Computed values

1. Mg5CdS6 (#12): HSE06 hybrid DFT net magnetization 0.00 μB/atom
2. TiW3 (Fm-3m): Eliashberg theory (on r²SCAN's linear response, with PBEsol's spin-orbit correction) Sommerfeld constant from r2SCAN with any spin-orbit coupling correction included 10.48 mJ/(mol K²), superconducting transition temperature from anisotropic Eliashberg theory in r2SCAN, including any correction for spin-orbit coupling 0.2 K, λep 0.37, Tc (iso. Eliashberg, r2SCAN, incl. any SOC correction) 0.2 K, intrinsic London penetration depth from r²SCAN, with any correction for spin-orbit coupling 32 nm, intrinsic coherence length ξ0 (r²SCAN, SOC-corrected where applicable) 3858 nm
3. GaAlSb2 (#160): r²SCAN+rVV10 LTC in the direction of easiest heat flow at 300 K from the phonon Boltzmann equation at the r2SCAN level 41.18 W/m·K
4. Li6Zn2In4Ga8Se12S5 (#164): HSE06 hybrid DFT computed direct band gap 1.46 eV, computed band gap with SOC 1.44 eV
5. pseudowollastonite (CaSiO3) (#15), (112) surface plane: r2SCAN meta-GGA surface energy 0.86 J/m^2
6. MgCu2 (#194): r²SCAN, from the optical spectrum plasma frequency of the Drude term 7.09 eV
7. Na2Li2Ca8BiSb3O4 (Pmmm), carriers: both: HSE06 hybrid DFT HSE06 electron effective mass along the lightest direction 0.10 m_e, maximum eigenvalue of the electron effective mass tensor at the HSE06 level 0.38 m_e, assured HSE06 electron DOS effective mass 0.22 m_e, HSE06 Fermi surface complexity factor for electrons 1.2, assured electron complexity factor (HSE06) 1.2, min[E_CB2(k) − E_CB1(k)] for k near the CBM (HSE06) 1.31 eV
8. Ba2CeCd2As4 (#166), temperature: 600, bands: hse06, carriers: holes, doping: 19: strained cells' levels (r²SCAN, without spin-orbit coupling) valence-band deformation potential 2.5 eV